DFT results

an isolated pair of neutral Rh and Lu atoms, lowest electronic state found, classical scattering by the repulsive part of the potential, Rh striking Lu at rest, by laboratory energy by scalar-relativistic r2SCAN (remark: not checked against measurements) => nuclear contribution to the stopping cross section at 159 eV 343 eV Å², nuclear contribution to the stopping cross section at 476 eV 699 eV Å², nuclear contribution to the stopping cross section at 1588 eV 1400 eV Å², nuclear contribution to the stopping cross section at 4764 eV 2380 eV Å²
Sn on Ga's site with added H near the interface of amorphous SiO2 on amorphous InGaZnO4, 2.6 Å into the amorphous InGaZnO4 from interface 1 by r2SCAN (remark: one site in one model; this method missed its lab check) => equilibrium O-H bond length, charge state +2 1.015 Å, ν̃_harm(O-H), charge state +2 2761 cm^-1, O-D stretch frequency in the harmonic approximation, charge state +2 2010 cm^-1, O-D stretch frequency including anharmonicity, defect charge +2 1723 cm^-1
ordered Ge0.25Si0.75 [P-4m2], Y dopant on a Si site, ordered alloy, host site 2g (neighbors: 2 × Si, 2 × Ge, ⟨d⟩ = 2.38 Å) by r2SCAN with HSE06 band edges (remark: a charge may not be stable; this method missed its lab check on levels) => no-phonon line energy for electron trapping by the defect in charge state 0 0.54 eV
a-Al2O3 with a surface OH coverage of 7.2 per nm², reaction Ta(NMe2)5 → Ta(NMe2)4* + NMe2* (Ta(NMe2)5 = pentakis(dimethylamido)tantalum), 1.11 nm² periodic slab model by optB88-vdW//r2SCAN+rVV10 (remark: r2SCAN+rVV10 missed its lab check on barriers; a higher saddle may lie on the way; a lower path may exist; crowded by its periodic images; includes a rearrangement of the surface; one patch of a glass that a learned potential made; other bonds change too; the slab has a lower form) => ΔE‡ (from the adsorbed state) 2.86 eV